compound  system  theory  remark  -2/-3 CTL referenced to the VBM of amorphous InGaZnO4 [eV]
a Si vacancy near the interface of amorphous SiO2 on amorphous InGaZnO4  1.8 Å into the amorphous SiO2 from interface 1  HSE06  one site in one model; one charge is only metastable; the defect moves or rebonds away from this site; includes a wider rearrangement of the stack; an unsure charge correction; this method missed its lab check  3.51